{"compound": "h-BN", "space_group": "P63/mmc", "system": "C on B's site next to a vacancy of B, at the measured lattice, charge -2, atom: B with 4 N at 1.54 to 1.62 Å, 1.6 Å from the defect", "method": "PBEsol ΔSCF on r2SCAN geometries", "remark": "such values missed their lab check, which had only other elements", "ΔEB(B 1s) relative to the perfect crystal [eV]": -1.67}